Calculations on BaLaAgS3 [Cmcm] (+3% uniaxial strain along [001], other dimensions held) with hybrid DFT (HSE06) (remark: without LO-TO splitting) yield a highest phonon wavenumber at q = 0 (without LO–TO splitting) of 263 1/cm.